Calculated properties

Crystal; System; Method; Remark; Calculated mean energy of the majority-spin Ti d level in the gap (above the valence band edge) [eV]; Calculated bottom of the majority-spin Ti d level in the gap (above the valence band edge) [eV]; Calculated top of the majority-spin Ti d level in the gap (above the valence band edge) [eV]; Filling of the majority-spin Ti d level in the gap [%]; Share on Ti of the majority-spin Ti d level in the gap [%]
β-phase Ga₂O₃ (C2/m) at a doping level of 3.2×10²¹ cm⁻³ (Ti substituting for 8.33% of the Ga atoms); periodic supercell, dopant charge state q = 0, site next to 6 O, undoped r2SCAN cell parameters, SOC not included; HSE06 on r2SCAN geometries; not checked against measurements; 2.99; 2.89; 3.03; 100; 88